Calculated properties

compound, space group, case, functional, remark, result
orthorhombic Sr₃MnN₃, Cmcm, "point defect Zn_Mn, 1 in 4", DFT (r2SCAN), -, lattice parameter along the a axis 8.808 Å; lattice constant b 10.73 Å; length of lattice vector c 5.367 Å; mean dopant-site bond length (CN = 3) 2.011 Å; relative variation of the volume per atom 1.202 %
(1 0 0)-oriented orthorhombic Pd₅Zn₂Si surface, Pbam, 13.4 Å film, HSE12s, doubtful: it includes the strain energy of another functional's geometry, surface energy σ 1.31 J m⁻²
tetragonal NbNi₄Al₅, P4/mmm, -, DFT (r2SCAN), -, lattice parameter along the a axis 2.855 Å; length of lattice vector c 15.58 Å; theoretical density 6.051 g/cm3; ⟨dNN⟩ 2.512 Å; minimum distance between any two atoms 2.468 Å
(0 1 0)-oriented orthorhombic CaHOF surface, Pmn2₁, 11.1 Å film, DFT (LDA), -, ionisation energy 6.83 eV